Relaxed structures from a DFT study of these cases:
- H2 adsorbed on a disordered RuO2 layer on Ru(0001), with 3.8 OH per nm² (a model of ruthenium's native oxide), carrying the product of O-H* + RuO4 → O-RuO3(OH)*
- the reaction RuO3(OH)* + H2 → (RuO3(OH)·H2)* (with its H-H bond parted) on a disordered RuO2 layer on Ru(0001), with 3.8 OH per nm² (a model of ruthenium's native oxide), carrying the product of O-H* + RuO4 → O-RuO3(OH)*
- the reaction RuO3(OH)* + H2 → RuHO2(OH)2* on a disordered RuO2 layer on Ru(0001), with 3.8 OH per nm² (a model of ruthenium's native oxide), carrying the product of O-H* + RuO4 → O-RuO3(OH)*

They can include metastable forms and reference structures, such as a clean host or a free molecule. Learned potentials proposed many of the starting structures, and made any amorphous part.

A slab (H8O39Ru92, net moment 0.6 μB), relaxed in r2SCAN+rVV10 with the first 25 atoms held:
139
Lattice="13.485 0 0 -6.7425 11.6784 0 0 0 25" pbc="T T F"
Ru 1.348 0.779 6
Ru 4.045 0.779 6
Ru 6.742 0.779 6
Ru 9.44 0.779 6
Ru 12.136 0.779 6
Ru 0 3.114 6
Ru 2.697 3.114 6
Ru 5.394 3.114 6
Ru 8.091 3.114 6
Ru 10.788 3.114 6
Ru -1.348 5.45 6
Ru 1.348 5.45 6
Ru 4.045 5.45 6
Ru 6.742 5.45 6
Ru 9.44 5.45 6
Ru -2.697 7.786 6
Ru 0 7.786 6
Ru 2.697 7.786 6
Ru 5.394 7.786 6
Ru 8.091 7.786 6
Ru -4.045 10.121 6
Ru -1.348 10.121 6
Ru 1.348 10.121 6
Ru 4.045 10.121 6
Ru 6.742 10.121 6
Ru 5.394 1.564 8.044
Ru 1.335 3.889 8.017
Ru 6.738 3.887 8.032
Ru 9.424 3.892 8.028
Ru -2.679 6.238 8.029
Ru -0.026 6.242 8.029
Ru 2.729 6.233 8.044
Ru 8.089 6.252 8.039
Ru 1.355 8.564 8.028
Ru 6.742 8.558 8.028
Ru -5.382 10.901 8.038
Ru -2.692 10.912 8.047
Ru 0 1.544 8.07
Ru 8.093 1.534 8.053
Ru 10.794 1.537 8.066
Ru 2.687 1.575 8.054
Ru -1.363 3.895 8.052
Ru 4.037 3.883 8.066
Ru 5.396 6.221 8.058
Ru -4.044 8.559 8.073
Ru -1.359 8.57 8.056
Ru 4.078 8.588 8.077
Ru 0 10.89 8.056
Ru 2.713 10.882 8.079
Ru 5.394 10.92 8.095
Ru 9.456 5.443 10.03
Ru 1.338 5.51 10.011
Ru 6.728 0.735 10.106
Ru 1.354 0.777 10.113
Ru 4.037 0.849 10.105
Ru 8.133 3.042 10.071
Ru 5.52 3.063 10.14
Ru 10.731 3.085 10.054
Ru -0.051 3.191 10.069
Ru 6.778 5.423 10.068
Ru -2.684 7.746 10.148
Ru -0.011 7.799 10.103
Ru 2.772 7.77 10.099
Ru 1.263 10.021 10.129
Ru -3.959 10.119 10.113
Ru -1.295 10.145 10.122
Ru 6.81 10.214 10.093
Ru 12.183 0.835 10.22
Ru 9.44 0.866 10.176
Ru 2.534 3.143 10.161
Ru -1.304 5.428 10.168
Ru 4.084 5.421 10.154
Ru 5.397 7.686 10.17
Ru 8.138 7.774 10.155
Ru 4.216 10.059 10.288
O 2.586 10.764 11.408
O 9.078 2.274 11.757
O -0.676 4.233 11.792
O 9.511 5.067 11.93
O 6.822 5.189 12.025
O 1.155 6.041 11.959
O -3.153 10.02 11.975
O 6.66 0.556 12.083
O 1.202 0.835 12.114
O 3.942 1.199 12.057
O 5.881 3.014 12.082
O 2.068 3.381 12.111
O 5.521 7.43 12.129
O 2.98 7.845 12.06
O 8.313 7.638 12.219
O 4.93 9.928 12.245
O 11.87 1.172 12.253
Ru 3.961 3.195 12.298
O 4.076 5.212 12.341
Ru 6.698 8.92 12.277
Ru 6.352 11.33 12.409
Ru -0.295 7.488 12.617
Ru 1.715 9.273 12.616
Ru -2.193 5.512 12.718
Ru -3.197 8.12 12.672
Ru -0.806 10.515 12.803
Ru -4.043 11.56 12.808
Ru 7.347 2.132 13.01
O -5.641 10.236 13.074
Ru 0.783 4.548 13.159
Ru 8.184 5.815 13.201
Ru 2.597 6.362 13.249
H 8.961 0.287 13.302
Ru 5.705 5.955 13.405
O -1.522 8.698 13.434
O 11.104 3.921 13.801
O -0.572 5.9 13.771
O -3.455 6.525 13.787
O 1.263 7.757 13.786
O 0.711 10.334 13.76
Ru 9.612 2.64 13.888
O 8.165 3.904 13.858
O 8.609 0.898 13.971
Ru 12.09 2.131 13.969
O -2.17 11.287 13.991
O 0.159 3.006 14.054
O 3.747 2.883 14.199
O 12.877 0.312 14.411
O 2.541 0.716 14.429
O 7.167 6.724 14.497
O 4.203 6.83 14.461
O 6.091 2.059 14.554
H 5.909 3.071 14.682
O 2.087 4.981 14.682
O 5.727 4.57 14.826
Ru 4.304 1.264 14.917
H 5.54 11.491 14.985
O 10.743 1.912 15.207
H 4.118 6.355 15.302
H 6.454 4.837 15.409
H 1.565 5.421 15.37
O 4.348 1.12 16.569
H 3.848 4.933 16.836
H 3.768 5.458 17.359

A slab (H8O39Ru92, net moment 1 μB), relaxed in r2SCAN+rVV10 with the first 25 atoms held:
139
Lattice="13.485 0 0 -6.7425 11.6784 0 0 0 25" pbc="T T F"
Ru 1.348 0.779 6
Ru 4.045 0.779 6
Ru 6.742 0.779 6
Ru 9.44 0.779 6
Ru 12.136 0.779 6
Ru 0 3.114 6
Ru 2.697 3.114 6
Ru 5.394 3.114 6
Ru 8.091 3.114 6
Ru 10.788 3.114 6
Ru -1.348 5.45 6
Ru 1.348 5.45 6
Ru 4.045 5.45 6
Ru 6.742 5.45 6
Ru 9.44 5.45 6
Ru -2.697 7.786 6
Ru 0 7.786 6
Ru 2.697 7.786 6
Ru 5.394 7.786 6
Ru 8.091 7.786 6
Ru -4.045 10.121 6
Ru -1.348 10.121 6
Ru 1.348 10.121 6
Ru 4.045 10.121 6
Ru 6.742 10.121 6
Ru 5.395 1.565 8.045
Ru 1.335 3.888 8.019
Ru 6.737 3.888 8.033
Ru 9.424 3.894 8.028
Ru -2.68 6.237 8.031
Ru -0.026 6.241 8.03
Ru 2.728 6.23 8.043
Ru 8.089 6.251 8.041
Ru 1.355 8.563 8.026
Ru 6.743 8.558 8.028
Ru -5.382 10.901 8.038
Ru -2.692 10.911 8.046
Ru -0.001 1.544 8.071
Ru 8.092 1.534 8.05
Ru 10.795 1.537 8.064
Ru 2.687 1.576 8.054
Ru -1.363 3.896 8.053
Ru 4.037 3.881 8.067
Ru 5.396 6.219 8.057
Ru -4.044 8.558 8.074
Ru -1.359 8.568 8.056
Ru 4.077 8.588 8.075
Ru 0.001 10.889 8.055
Ru 2.713 10.881 8.078
Ru 5.394 10.921 8.094
Ru 9.454 5.442 10.036
Ru 1.337 5.51 10.013
Ru 6.729 0.733 10.105
Ru 1.356 0.777 10.114
Ru 4.038 0.846 10.102
Ru 8.134 3.042 10.067
Ru 5.525 3.058 10.146
Ru 10.731 3.085 10.055
Ru -0.053 3.192 10.071
Ru 6.775 5.421 10.071
Ru -2.685 7.745 10.149
Ru -0.01 7.798 10.102
Ru 2.77 7.77 10.093
Ru 1.264 10.02 10.127
Ru -3.958 10.119 10.115
Ru -1.293 10.143 10.119
Ru 6.811 10.217 10.092
Ru 12.183 0.833 10.221
Ru 9.441 0.865 10.172
Ru 2.53 3.138 10.166
Ru -1.305 5.428 10.172
Ru 4.083 5.422 10.155
Ru 5.398 7.686 10.164
Ru 8.138 7.772 10.157
Ru 4.218 10.06 10.287
O 2.585 10.765 11.409
O 9.082 2.276 11.745
O -0.675 4.234 11.797
O 9.502 5.062 11.937
O 6.806 5.177 12.032
O 1.154 6.041 11.962
O -3.153 10.016 11.978
O 6.658 0.543 12.077
O 1.207 0.837 12.117
O 3.944 1.194 12.055
O 5.882 2.997 12.091
O 2.07 3.376 12.118
O 5.533 7.442 12.117
O 2.968 7.858 12.052
O 8.307 7.631 12.219
O 4.936 9.933 12.241
O 11.869 1.175 12.255
Ru 3.962 3.189 12.276
O 4.066 5.221 12.337
Ru 6.706 8.928 12.271
Ru 6.356 11.336 12.411
Ru -0.304 7.486 12.616
Ru 1.705 9.284 12.618
Ru -2.201 5.511 12.722
Ru -3.207 8.113 12.673
Ru -0.818 10.5 12.796
Ru -4.04 11.56 12.814
Ru 7.36 2.113 13.004
O -5.637 10.24 13.078
H 9.016 0.298 13.238
Ru 0.786 4.549 13.163
Ru 8.164 5.804 13.213
Ru 2.591 6.38 13.248
Ru 5.68 5.957 13.405
O -1.532 8.688 13.44
O 11.1 3.925 13.81
O -0.574 5.899 13.77
O -3.467 6.52 13.788
O 1.253 7.765 13.784
O 0.695 10.337 13.763
O 8.648 0.876 13.929
Ru 9.611 2.64 13.893
O 8.153 3.886 13.853
Ru 12.088 2.134 13.974
O -2.18 11.273 13.986
O 0.158 3.01 14.06
O 3.767 2.878 14.223
O 12.88 0.316 14.412
O 2.547 0.723 14.435
O 4.198 6.915 14.418
O 7.147 6.731 14.478
O 6.149 1.995 14.593
O 2.11 4.988 14.682
H 6.064 2.981 14.783
H 4.708 4.211 14.769
O 5.615 4.584 14.789
Ru 4.314 1.24 14.925
H 5.544 11.494 14.986
O 10.743 1.91 15.211
H 4.147 6.608 15.335
H 1.591 5.416 15.38
O 4.369 1.068 16.573
H 5.103 5.856 16.964
H 4.667 6.285 17.392

A slab (H6O39Ru92, net moment 0.9 μB), relaxed in r2SCAN+rVV10 with the first 25 atoms held:
137
Lattice="13.485 0 0 -6.7425 11.6784 0 0 0 25" pbc="T T F"
Ru 1.348 0.779 6
Ru 4.045 0.779 6
Ru 6.742 0.779 6
Ru 9.44 0.779 6
Ru 12.136 0.779 6
Ru 0 3.114 6
Ru 2.697 3.114 6
Ru 5.394 3.114 6
Ru 8.091 3.114 6
Ru 10.788 3.114 6
Ru -1.348 5.45 6
Ru 1.348 5.45 6
Ru 4.045 5.45 6
Ru 6.742 5.45 6
Ru 9.44 5.45 6
Ru -2.697 7.786 6
Ru 0 7.786 6
Ru 2.697 7.786 6
Ru 5.394 7.786 6
Ru 8.091 7.786 6
Ru -4.045 10.121 6
Ru -1.348 10.121 6
Ru 1.348 10.121 6
Ru 4.045 10.121 6
Ru 6.742 10.121 6
Ru 5.395 1.565 8.045
Ru 1.335 3.888 8.019
Ru 6.737 3.888 8.033
Ru 9.424 3.894 8.028
Ru -2.68 6.237 8.031
Ru -0.026 6.241 8.03
Ru 2.728 6.23 8.043
Ru 8.089 6.251 8.041
Ru 1.355 8.563 8.026
Ru 6.742 8.558 8.028
Ru -5.382 10.901 8.038
Ru -2.692 10.911 8.046
Ru -0.001 1.544 8.071
Ru 8.092 1.534 8.05
Ru 10.795 1.537 8.064
Ru 2.687 1.576 8.054
Ru -1.363 3.896 8.053
Ru 4.037 3.881 8.067
Ru 5.396 6.219 8.057
Ru -4.044 8.558 8.074
Ru -1.359 8.568 8.056
Ru 4.077 8.588 8.075
Ru 0.001 10.889 8.055
Ru 2.713 10.881 8.078
Ru 5.394 10.921 8.094
Ru 9.454 5.442 10.036
Ru 1.337 5.51 10.013
Ru 6.729 0.733 10.105
Ru 1.356 0.777 10.114
Ru 4.038 0.846 10.102
Ru 8.134 3.041 10.067
Ru 5.525 3.058 10.146
Ru 10.731 3.085 10.054
Ru -0.053 3.193 10.071
Ru 6.775 5.421 10.071
Ru -2.685 7.745 10.149
Ru -0.01 7.798 10.102
Ru 2.77 7.77 10.094
Ru 1.264 10.021 10.127
Ru -3.958 10.119 10.115
Ru -1.293 10.143 10.119
Ru 6.81 10.218 10.092
Ru 12.183 0.833 10.22
Ru 9.441 0.865 10.171
Ru 2.529 3.138 10.166
Ru -1.305 5.428 10.171
Ru 4.083 5.422 10.155
Ru 5.398 7.686 10.165
Ru 8.138 7.772 10.157
Ru 4.218 10.06 10.287
O 2.585 10.766 11.41
O 9.083 2.274 11.746
O -0.676 4.233 11.797
O 9.502 5.06 11.938
O 6.805 5.178 12.032
O 1.153 6.04 11.962
O -3.153 10.016 11.978
O 6.658 0.543 12.078
O 1.206 0.837 12.117
O 3.944 1.195 12.055
O 5.883 2.997 12.091
O 2.07 3.376 12.119
O 5.533 7.443 12.12
O 2.969 7.856 12.054
O 8.308 7.632 12.218
O 4.935 9.933 12.241
O 11.867 1.174 12.254
Ru 3.962 3.189 12.276
O 4.065 5.221 12.338
Ru 6.706 8.928 12.271
Ru 6.356 11.337 12.411
Ru -0.304 7.487 12.615
Ru 1.705 9.284 12.617
Ru -2.201 5.511 12.722
Ru -3.206 8.114 12.673
Ru -0.817 10.501 12.796
Ru -4.041 11.56 12.813
Ru 7.359 2.114 13.005
O -5.637 10.241 13.079
H 9.013 0.298 13.243
Ru 0.784 4.548 13.163
Ru 8.164 5.805 13.212
Ru 2.589 6.379 13.248
Ru 5.68 5.956 13.406
O -1.532 8.689 13.44
O 11.097 3.927 13.813
O -0.575 5.899 13.77
O -3.467 6.52 13.788
O 1.252 7.765 13.784
O 0.696 10.338 13.762
O 8.645 0.875 13.934
Ru 9.609 2.641 13.895
O 8.152 3.889 13.855
Ru 12.084 2.134 13.972
O -2.18 11.275 13.986
O 0.155 3.008 14.058
O 3.768 2.881 14.223
O 12.879 0.318 14.411
O 2.548 0.725 14.434
O 4.197 6.906 14.43
O 7.147 6.734 14.475
O 6.149 1.997 14.594
O 2.104 4.991 14.686
H 6.066 2.983 14.787
H 4.709 4.208 14.765
O 5.613 4.588 14.793
Ru 4.314 1.242 14.925
H 5.545 11.495 14.987
O 10.741 1.909 15.213
H 4.137 6.557 15.329
H 1.578 5.422 15.376
O 4.367 1.067 16.573

A slab (H6O39Ru92, net moment 0.6 μB), relaxed in r2SCAN+rVV10 with the first 25 atoms held:
137
Lattice="13.485 0 0 -6.7425 11.6784 0 0 0 25" pbc="T T F"
Ru 1.348 0.779 6
Ru 4.045 0.779 6
Ru 6.742 0.779 6
Ru 9.44 0.779 6
Ru 12.136 0.779 6
Ru 0 3.114 6
Ru 2.697 3.114 6
Ru 5.394 3.114 6
Ru 8.091 3.114 6
Ru 10.788 3.114 6
Ru -1.348 5.45 6
Ru 1.348 5.45 6
Ru 4.045 5.45 6
Ru 6.742 5.45 6
Ru 9.44 5.45 6
Ru -2.697 7.786 6
Ru 0 7.786 6
Ru 2.697 7.786 6
Ru 5.394 7.786 6
Ru 8.091 7.786 6
Ru -4.045 10.121 6
Ru -1.348 10.121 6
Ru 1.348 10.121 6
Ru 4.045 10.121 6
Ru 6.742 10.121 6
Ru 5.394 1.564 8.044
Ru 1.335 3.889 8.017
Ru 6.738 3.887 8.032
Ru 9.424 3.892 8.028
Ru -2.678 6.238 8.029
Ru -0.026 6.242 8.029
Ru 2.729 6.233 8.044
Ru 8.089 6.252 8.039
Ru 1.356 8.564 8.028
Ru 6.742 8.558 8.028
Ru -5.382 10.901 8.037
Ru -2.692 10.912 8.047
Ru -0.001 1.544 8.07
Ru 8.093 1.534 8.053
Ru 10.794 1.537 8.066
Ru 2.687 1.575 8.054
Ru -1.363 3.895 8.052
Ru 4.037 3.883 8.066
Ru 5.396 6.221 8.058
Ru -4.044 8.559 8.073
Ru -1.359 8.57 8.056
Ru 4.078 8.588 8.077
Ru 0 10.89 8.056
Ru 2.713 10.882 8.079
Ru 5.394 10.92 8.095
Ru 9.456 5.443 10.03
Ru 1.339 5.51 10.011
Ru 6.728 0.736 10.107
Ru 1.354 0.777 10.112
Ru 4.037 0.849 10.104
Ru 8.133 3.042 10.071
Ru 5.52 3.063 10.139
Ru 10.732 3.085 10.054
Ru -0.051 3.192 10.068
Ru 6.778 5.424 10.068
Ru -2.684 7.746 10.148
Ru -0.01 7.799 10.103
Ru 2.772 7.77 10.1
Ru 1.263 10.022 10.129
Ru -3.959 10.119 10.113
Ru -1.295 10.145 10.123
Ru 6.81 10.214 10.093
Ru 12.184 0.834 10.22
Ru 9.439 0.866 10.177
Ru 2.533 3.143 10.161
Ru -1.305 5.428 10.168
Ru 4.084 5.421 10.154
Ru 5.397 7.685 10.171
Ru 8.138 7.774 10.154
Ru 4.216 10.059 10.288
O 2.587 10.764 11.407
O 9.076 2.273 11.758
O -0.673 4.232 11.792
O 9.512 5.067 11.929
O 6.823 5.189 12.023
O 1.155 6.039 11.96
O -3.154 10.019 11.975
O 6.66 0.558 12.083
O 1.202 0.834 12.114
O 3.942 1.199 12.057
O 5.881 3.014 12.081
O 2.067 3.381 12.111
O 5.523 7.43 12.13
O 2.983 7.842 12.062
O 8.315 7.638 12.219
O 4.93 9.927 12.245
O 11.87 1.171 12.253
Ru 3.961 3.195 12.297
O 4.076 5.211 12.341
Ru 6.699 8.92 12.277
Ru 6.352 11.33 12.409
Ru -0.295 7.487 12.617
Ru 1.716 9.271 12.613
Ru -2.193 5.511 12.719
Ru -3.196 8.12 12.672
Ru -0.804 10.517 12.803
Ru -4.043 11.561 12.808
Ru 7.345 2.134 13.011
O -5.641 10.235 13.074
Ru 0.783 4.547 13.16
Ru 8.185 5.814 13.2
Ru 2.597 6.36 13.25
H 8.954 0.286 13.314
Ru 5.706 5.954 13.405
O -1.521 8.699 13.432
O 11.103 3.919 13.797
O -0.572 5.899 13.772
O -3.455 6.526 13.787
O 1.264 7.756 13.785
O 0.714 10.334 13.758
Ru 9.611 2.64 13.89
O 8.164 3.904 13.859
O 8.603 0.901 13.979
Ru 12.089 2.129 13.969
O -2.167 11.29 13.991
O 0.159 3.004 14.054
O 3.743 2.884 14.197
O 12.876 0.311 14.411
O 2.542 0.716 14.429
O 7.166 6.724 14.495
O 4.202 6.811 14.472
O 6.087 2.067 14.553
H 5.905 3.081 14.683
O 2.08 4.99 14.692
O 5.724 4.571 14.834
Ru 4.305 1.267 14.917
H 5.54 11.49 14.986
O 10.743 1.911 15.208
H 4.119 6.29 15.285
H 6.458 4.833 15.41
H 1.546 5.438 15.365
O 4.349 1.119 16.568

A slab (H8O39Ru92, net moment 0.2 μB), relaxed in r2SCAN+rVV10 with the first 25 atoms held:
139
Lattice="13.485 0 0 -6.7425 11.6784 0 0 0 25" pbc="T T F"
Ru 1.348 0.779 6
Ru 4.045 0.779 6
Ru 6.742 0.779 6
Ru 9.44 0.779 6
Ru 12.136 0.779 6
Ru 0 3.114 6
Ru 2.697 3.114 6
Ru 5.394 3.114 6
Ru 8.091 3.114 6
Ru 10.788 3.114 6
Ru -1.348 5.45 6
Ru 1.348 5.45 6
Ru 4.045 5.45 6
Ru 6.742 5.45 6
Ru 9.44 5.45 6
Ru -2.697 7.786 6
Ru 0 7.786 6
Ru 2.697 7.786 6
Ru 5.394 7.786 6
Ru 8.091 7.786 6
Ru -4.045 10.121 6
Ru -1.348 10.121 6
Ru 1.348 10.121 6
Ru 4.045 10.121 6
Ru 6.742 10.121 6
Ru 8.09 1.532 8.048
Ru 5.398 1.564 8.048
Ru 1.331 3.891 8.019
Ru 6.737 3.888 8.035
Ru 9.425 3.894 8.026
Ru -2.681 6.236 8.03
Ru -0.028 6.24 8.03
Ru 2.728 6.23 8.044
Ru 8.09 6.252 8.041
Ru 1.355 8.563 8.028
Ru 6.742 8.557 8.028
Ru -5.38 10.904 8.038
Ru -2.695 10.912 8.05
Ru -0.001 1.542 8.077
Ru 10.797 1.537 8.062
Ru 2.687 1.573 8.054
Ru -1.364 3.895 8.052
Ru 4.038 3.881 8.068
Ru 5.396 6.22 8.058
Ru -4.046 8.562 8.077
Ru -1.359 8.568 8.053
Ru 4.077 8.587 8.075
Ru 0.004 10.891 8.056
Ru 2.713 10.878 8.077
Ru 5.395 10.921 8.093
Ru 9.454 5.441 10.036
Ru 1.333 5.514 10.013
Ru 6.727 0.732 10.112
Ru 1.355 0.785 10.124
Ru 4.044 0.859 10.109
Ru 8.134 3.04 10.065
Ru 2.517 3.14 10.144
Ru 5.536 3.055 10.147
Ru 10.72 3.077 10.057
Ru -0.057 3.193 10.07
Ru 6.776 5.422 10.073
Ru -2.686 7.741 10.141
Ru -0.013 7.798 10.1
Ru 2.768 7.772 10.093
Ru 1.266 10.02 10.128
Ru -3.955 10.121 10.133
Ru -1.286 10.141 10.115
Ru 6.811 10.221 10.089
Ru 12.183 0.826 10.227
Ru 9.445 0.861 10.163
Ru -1.312 5.429 10.174
Ru 4.084 5.43 10.155
Ru 5.394 7.688 10.166
Ru 8.138 7.77 10.159
Ru 4.219 10.062 10.287
O 2.582 10.763 11.419
O 9.154 2.296 11.717
O -0.67 4.236 11.803
O 9.506 5.062 11.938
O -3.065 9.977 11.944
O 6.8 5.181 12.034
O 1.142 6.059 11.962
O 6.638 0.528 12.077
O 1.227 0.846 12.135
O 3.934 1.234 12.057
O 5.882 3 12.1
O 2.063 3.399 12.094
O 5.527 7.444 12.123
O 2.949 7.883 12.06
Ru 3.964 3.251 12.227
O 8.307 7.615 12.215
O 4.954 9.942 12.236
O 11.89 1.164 12.267
O 4.062 5.26 12.324
Ru 6.711 8.92 12.258
Ru 6.385 11.329 12.415
Ru -0.318 7.489 12.628
Ru 1.679 9.304 12.627
Ru -2.197 5.507 12.727
Ru -3.203 8.09 12.67
Ru -0.849 10.448 12.772
Ru -4.016 11.508 12.753
Ru 7.364 2.115 12.994
O -5.6 10.213 13.052
H 9.034 0.306 13.152
Ru 0.79 4.556 13.159
Ru 8.166 5.795 13.217
Ru 2.581 6.4 13.247
Ru 5.681 5.964 13.41
O -1.547 8.665 13.486
O 8.156 3.874 13.849
O 11.112 3.92 13.819
O -0.572 5.893 13.779
O -3.471 6.506 13.799
O 1.24 7.779 13.794
O 0.656 10.348 13.771
O 8.675 0.862 13.866
Ru 9.623 2.631 13.86
O -2.255 11.267 13.929
Ru 12.101 2.13 13.967
O 0.197 2.993 14.077
O 3.723 2.869 14.158
O 12.937 0.325 14.426
O 4.196 6.927 14.424
H 1.743 1.361 14.548
O 7.157 6.724 14.484
O 2.389 0.633 14.602
Ru 4.342 1.287 14.706
O 6.246 1.953 14.651
O 2.118 4.994 14.682
H 4.716 4.236 14.8
O 5.615 4.607 14.809
H 6.224 2.894 14.961
H 5.602 11.5 14.999
O 10.746 1.891 15.186
H 4.135 6.587 15.326
H 1.59 5.421 15.373
O 4.421 1.19 16.548
H 3.556 0.891 16.872

A slab (H8O39Ru92, net moment 1.5 μB), relaxed in r2SCAN+rVV10 with the first 25 atoms held:
139
Lattice="13.485 0 0 -6.7425 11.6784 0 0 0 30" pbc="T T F"
Ru 1.348 0.779 6
Ru 4.045 0.779 6
Ru 6.742 0.779 6
Ru 9.44 0.779 6
Ru 12.136 0.779 6
Ru 0 3.114 6
Ru 2.697 3.114 6
Ru 5.394 3.114 6
Ru 8.091 3.114 6
Ru 10.788 3.114 6
Ru -1.348 5.45 6
Ru 1.348 5.45 6
Ru 4.045 5.45 6
Ru 6.742 5.45 6
Ru 9.44 5.45 6
Ru -2.697 7.786 6
Ru 0 7.786 6
Ru 2.697 7.786 6
Ru 5.394 7.786 6
Ru 8.091 7.786 6
Ru -4.045 10.121 6
Ru -1.348 10.121 6
Ru 1.348 10.121 6
Ru 4.045 10.121 6
Ru 6.742 10.121 6
Ru 8.091 1.536 8.047
Ru 5.394 1.565 8.046
Ru 1.334 3.887 8.018
Ru 6.736 3.888 8.031
Ru 9.424 3.895 8.027
Ru -2.681 6.237 8.03
Ru -0.027 6.239 8.026
Ru 2.728 6.229 8.042
Ru 8.089 6.251 8.041
Ru 1.355 8.567 8.033
Ru 6.743 8.558 8.027
Ru -5.382 10.901 8.038
Ru -2.692 10.912 8.044
Ru -0.001 1.544 8.072
Ru 10.795 1.538 8.064
Ru 2.687 1.576 8.054
Ru -1.363 3.896 8.053
Ru 4.037 3.881 8.066
Ru 5.395 6.22 8.057
Ru -4.044 8.559 8.075
Ru -1.36 8.566 8.054
Ru 4.079 8.59 8.075
Ru 0.009 10.886 8.063
Ru 2.712 10.879 8.08
Ru 5.394 10.921 8.092
Ru 9.454 5.442 10.036
Ru 1.335 5.511 10.011
Ru 6.727 0.734 10.105
Ru 1.355 0.778 10.114
Ru 4.037 0.846 10.101
Ru 8.132 3.043 10.063
Ru 5.524 3.058 10.146
Ru 10.73 3.086 10.055
Ru -0.053 3.193 10.071
Ru 6.774 5.421 10.07
Ru -2.687 7.744 10.149
Ru -0.009 7.795 10.1
Ru 2.77 7.767 10.086
Ru -3.956 10.121 10.115
Ru -1.299 10.144 10.11
Ru 6.809 10.216 10.091
Ru 12.181 0.832 10.22
Ru 9.438 0.867 10.163
Ru 2.528 3.14 10.166
Ru -1.306 5.429 10.171
Ru 4.084 5.422 10.155
Ru 5.397 7.689 10.163
Ru 8.138 7.772 10.155
Ru 1.258 10.009 10.158
Ru 4.218 10.063 10.286
O 2.589 10.786 11.398
O 9.079 2.28 11.738
O -0.683 4.241 11.796
O 9.505 5.061 11.938
O 6.802 5.179 12.03
O 1.147 6.047 11.958
O 2.948 7.859 12.035
O -3.141 10.021 11.978
O 6.647 0.537 12.071
O 1.211 0.84 12.117
O 3.943 1.199 12.054
O 5.88 2.999 12.092
O 2.067 3.385 12.118
O 5.532 7.449 12.119
O 8.307 7.626 12.216
O 4.949 9.933 12.245
O 11.88 1.176 12.255
Ru 3.96 3.194 12.274
O 4.062 5.226 12.334
Ru 6.717 8.926 12.271
Ru 6.369 11.341 12.412
Ru -0.305 7.507 12.613
Ru -2.199 5.517 12.723
Ru -3.212 8.111 12.672
Ru 1.731 9.332 12.712
Ru -0.863 10.479 12.769
Ru -4.035 11.564 12.818
Ru 7.356 2.107 12.997
O -5.625 10.239 13.08
H 9.023 0.321 13.175
Ru 0.779 4.556 13.161
Ru 8.163 5.8 13.212
Ru 2.585 6.387 13.237
Ru 5.678 5.959 13.402
O -1.544 8.681 13.456
H 3.54 9.701 13.588
O 8.148 3.88 13.848
O 11.095 3.927 13.808
O -0.576 5.908 13.772
O -3.472 6.52 13.79
O 1.239 7.772 13.794
O 0.606 10.364 13.793
O 8.661 0.863 13.897
Ru 9.609 2.638 13.885
Ru 12.088 2.14 13.973
O -2.202 11.267 13.985
O 0.157 3.019 14.063
O 3.774 2.88 14.224
H 2.995 9.761 14.156
O 12.9 0.332 14.413
O 2.543 0.735 14.436
O 4.194 6.917 14.422
O 7.147 6.731 14.474
O 6.154 1.986 14.593
O 2.112 4.992 14.675
H 6.075 2.968 14.791
H 4.712 4.198 14.752
O 5.609 4.595 14.789
Ru 4.314 1.239 14.925
H 5.592 11.513 15.018
O 10.739 1.909 15.206
H 4.132 6.552 15.316
H 1.59 5.419 15.371
O 4.37 1.065 16.573
